First-principles data

Task: estimate the r2SCAN result for the (110) face of cubic ZrHg₃ intermetallic (Pm3̄m, No. 221) (top layer a half layer of Hg, then ZrHg).
Answer: outward shift δz of outer Hg atoms with respect to mid-slab -0.11 angstrom

Q: What does r²SCAN with HSE06 band edges give for bismuth-site zirconium in monazite-type bismuth(III) phosphate (defect formation energy minimized over growth conditions) (remark: further charges may be stable)?
A: The formation energy for EF in the middle of the band gap is 0.38 eV.